Crystal, Symmetry, Theory, E_form [eV per atom]
Zr3Pd3In2Al, Amm2, r2SCAN, -0.72
PtSBr2, P-1, r2SCAN+rVV10, -0.28
RhCuGa6, Cmmm, r2SCAN, -0.20
Rb2KNaPb4, Cmcm, r2SCAN, -0.34
MgAl2, I4_1/amd, r2SCAN, 0.02
SrCa11, P6/mmm, r2SCAN, 0.03
EuThSi2O7, C2, r2SCAN, -3.38
CeAc2UO8, P2/m, r2SCAN, -3.60
Ba2LaIrO6, C2/m, r2SCAN, -2.53
Li3Ce2HfS6, C2/m, r2SCAN, -1.90
RbCa2NpO6, R3, r2SCAN, -2.85
BaGdCuSeS2, Cmcm, r2SCAN+rVV10, -1.92
SrPdAl4, Cmcm, r2SCAN, -0.46
YMgAuGa, F-43m, r2SCAN, -0.67
Sr2AuGaP, P2_1/m, r2SCAN+rVV10, -0.88
CaLaY2Fe, P4/mmm, r2SCAN, 0.18
Mo8Mn, I4/mmm, r2SCAN, 0.05
CuSnSb2, I-42d, r2SCAN+rVV10, 0.08
VCrCo2, P4/mmm, r2SCAN, -0.03
Mg14HfZn, P-6m2, r2SCAN, 0.04
Fe2CoNi8, C2/m, r2SCAN, -0.07
SrMgPdSn2, I-4m2, r2SCAN, -0.60
KBaBiPoO6, P2_1/m, r2SCAN, -1.64
ScNi6P4, P-6m2, r2SCAN, -0.72